- tetragonal ordered AlSb0.5As0.5 [P-4m2, #115], Ar at an interstitial site, an ordered alloy: HSE06 minimum Ar–As interatomic distance in charge state +2 2.78 Å